compound  space group  case  theory  remark  electron affinity [eV]  measured
InGaS3  R32  (10-10) surface, 3.7 Å film  GGA-PBEsol  -  4.41  -
4H-S2Sn  -  freestanding sheet, 5 ML  HSE06@PBE  doubtful  5.14  S2Sn (P-3m1): electron affinity = 4.24 eV
chalcopyrite CuGaSe2(110) surface  -  d_slab = 7.9 Å  r2SCAN+D3(BJ)  -  3.85  CuGaSe2 (I-42d): electron affinity = 4 eV
chalcopyrite GaP0.5As0.5(110) surface  -  d_slab = 17.7 Å  PBE+D3  -  4.14  -
GaAl2P3  Imm2  (010) surface, 5.8 Å film  r²SCAN  -  4.97  -
orthorhombic Cd3S2Se(010) surface  No. 44  d_slab = 6.3 Å  r²SCAN  -  3.97  -
rhombohedral CrGeTe3  No. 148  freestanding sheet, 1L nanosheet  LDA+U  -  4.71  -
Sb3ScSe2Te4  -  freestanding sheet  GGA-PBEsol  doubtful  4.13  -
GaSe  -  sheet  PBE+D3  -  3.90  -
rhombohedral Bi2GeTe4  No. 166  freestanding sheet, 2 ML  LDA  -  4.44  -
Ga2Al2P3As  Cm  (010) surface, 9.8 Å film  HSE06@PBE  -  3.70  -
rhombohedral BrIPb  No. 160  freestanding sheet, 1L nanosheet  LDA  doubtful  4.03  -